{"compound": "Al2Pd2Sr", "space_group": "I4/mmm, tetragonal", "method": "DFT-r2SCAN", "fraction of incident solar radiation absorbed by a flat surface [%]": 23, "plasmonic figure of merit −ε′/ε″ at 633 nm": 2.10, "optical reflectance for 633 nm light [%]": 83, "T_vis (daylight, 10 nm thick film) [%]": 44, "reflectance contrast between polarisations at 633 nm [points]": 6, "ratio of the two largest principal plasma energies (smaller/larger)": 1}
{"compound": "InMg3", "space_group": "P63/mmc, hexagonal", "method": "DFT-r2SCAN", "volume [Å3/atom]": 22}
{"compound": "Al5Mg3YSi3N12", "space_group": "P1, triclinic", "method": "r2SCAN, of the electrons alone, at long wavelengths", "index of refraction": 2.094, "double refraction": 0.034}
{"compound": "Bi7PdNa8Sb2", "space_group": "P4/mmm, tetragonal", "method": "r2SCAN+rVV10", "net magnetization [Bohr magnetons per atom]": 0.0}
{"compound": "Ga2RaS4", "space_group": "Cccm, orthorhombic", "system": "temperature: 300", "method": "DFT-r2SCAN", "relative weight of four-phonon processes in the scattering of heat-conducting phonons at 300 K (r2SCAN Boltzmann transport) [%]": 8, "phonon mean-free-path at a normalised accumulated thermal conductivity of 0.5 at 300 K (Peierls–Boltzmann equation, r²SCAN) [nm]": 24.3}
{"compound": "GaPdLi2", "space_group": "F-43m, cubic", "method": "DFT-PBEsol", "resistivity ρ at 300 K [μΩ-cm]": 8}
{"compound": "Be(OH)F", "space_group": "P212121", "method": "r2SCAN+rVV10", "mass per unit volume [g/cm3]": 2.25, "energy above the convex hull of competing phases [meV per atom]": 27, "crystal binding energy relative to isolated atoms [eV atom⁻¹]": 4.97}
{"compound": "Ta3N4", "space_group": "Pm-3m, cubic", "method": "DFT-PBE", "formation energy from the elements [eV atom⁻¹]": -1.0}
{"compound": "Hf4CN3", "space_group": "R-3m, rhombohedral", "method": "DFT-PBEsol", "net magnetization [Bohr magnetons per atom]": 0.0}
{"compound": "Rb3IF2", "space_group": "P-3m1, trigonal", "method": "DFT-HSE06", "computed direct band gap [eV]": 3.98}
{"compound": "TlPd2Ba2", "space_group": "Immm, orthorhombic", "method": "r2SCAN+rVV10", "computed electronic band gap [eV]": 0.0}
{"compound": "α-sodium antimony disulfide", "method": "r2SCAN+rVV10", "largest principal effective mass of holes [mₑ]": 0.84, "splitting between the top two valence bands at the VBM [eV]": 0.90, "minimum interband spacing to the next-higher band over near-edge electron states [eV]": 0.00, "minimum VB1–VB2 splitting over states near the VBM [eV]": 0.82, "highest conduction- or valence-band effective mass m* in any direction [mₑ]": 4.51}
{"compound": "Nb3TeCl7", "space_group": "P-3m1, trigonal", "method": "an independent-particle absorption spectrum (r2SCAN+rVV10, shifted to HSE06's gap)", "birefringence value (Δn) at λ = 589 nm": 0.050, "refractive index at a wavelength of 589 nm": 2.43, "computed blueshift of the optical absorption onset from the electronic band gap [eV]": 0.02}
{"compound": "Ir4Na3Sb4", "space_group": "I-43m, cubic", "method": "DFT-PBEsol", "resistivity of a square wire of width 8 nm at 300 K [μΩ-cm]": 83.3}
{"compound": "Hg3Te2I2", "space_group": "C2, monoclinic", "method": "r2SCAN+rVV10", "incompressibility [GPa]": 19, "shear modulus G [GPa]": 7, "elastic modulus [GPa]": 18}
{"compound": "CuLa2CsTeS3", "space_group": "Cmcm, orthorhombic", "method": "DFT-r2SCAN", "mass per unit volume [g/cm3]": 4.81, "energy above the convex hull of competing phases [meV per atom]": 4, "crystal binding energy relative to isolated atoms [eV atom⁻¹]": 4.79}